Calculated properties

With DFT-r2SCAN, we obtain for AlCo (space group No. 221) (in the HfCo lattice) a net magnetization of 0.59 μB per atom.